First-principles data

1. Li₂Br₃O₂(ClO₂) (space group P1), gap: HSE06, wavelength: 589, thickness: 500: an independent-particle absorption spectrum (r2SCAN+rVV10, shifted to HSE06's gap) computed optical absorption edge minus bandgap 0.11 eV, spread in the absorption edge across light polarizations 0.14 eV, linear absorption coefficient at a wavelength of 589 nm 0.00 per μm, photovoltaic efficiency limit for an absorber thickness of 500 nm 3.7 %, 589 nm refractive index 1.91, Δn at 589 nm 0.754
2. In₃AsSe₃ (space group Amm2), gap: HSE06, wavelength: 589, thickness: 500: an independent-particle absorption spectrum (r2SCAN, shifted to HSE06's gap) computed optical absorption edge minus bandgap 0.70 eV, spread in the absorption edge across light polarizations 0.68 eV, linear absorption coefficient at a wavelength of 589 nm 5.24 per μm, photovoltaic efficiency limit for an absorber thickness of 500 nm 19.3 %, 589 nm refractive index 3.04, Δn at 589 nm 0.136
3. germanium disulfide (space group P4₂/nmc), gap: HSE06, wavelength: 589, thickness: 500: an independent-particle absorption spectrum (r2SCAN, shifted to HSE06's gap) computed optical absorption edge minus bandgap 0.39 eV, 589 nm refractive index 2.45, Δn at 589 nm 0.025 [experiment: GeS2 (amorphous): refractive index = 2.2 (at 589 nm)]
4. PbBrCl₃ (space group P1̄), gap: HSE06, wavelength: 589, thickness: 500: an independent-particle absorption spectrum (r2SCAN+rVV10, shifted to HSE06's gap) computed optical absorption edge minus bandgap 0.44 eV, 589 nm refractive index 2.25, Δn at 589 nm 0.782
5. Ba2NiO3 (space group Immm), gap: HSE06, wavelength: 589, thickness: 500: an independent-particle absorption spectrum (r2SCAN, shifted to HSE06's gap) computed optical absorption edge minus bandgap 0.83 eV, 589 nm refractive index 2.17, Δn at 589 nm 0.111
6. Ba2ZnMoO6 (space group Fm-3m), gap: HSE06, wavelength: 589, thickness: 500: an independent-particle absorption spectrum (r2SCAN, shifted to HSE06's gap) computed optical absorption edge minus bandgap 0.24 eV, 589 nm refractive index 2.34, Δn at 589 nm 0.000
7. Sr₂H₂ICl (space group P4mm), gap: HSE06, wavelength: 1064, thickness: 500: an independent-particle absorption spectrum (r2SCAN, shifted to HSE06's gap) computed optical absorption edge minus bandgap 0.67 eV, spread in the absorption edge across light polarizations 0.02 eV, linear absorption coefficient at a wavelength of 1064 nm 0.00 per μm, photovoltaic efficiency limit for an absorber thickness of 500 nm 0.0 %, 1064 nm refractive index 1.91, Δn at 1064 nm 0.000
8. IrReAs2Te2 (space group P21), gap: HSE06, wavelength: 589, thickness: 500: an independent-particle absorption spectrum (r2SCAN+rVV10, shifted to HSE06's gap) computed optical absorption edge minus bandgap 0.33 eV, 589 nm refractive index 5.01, Δn at 589 nm 0.779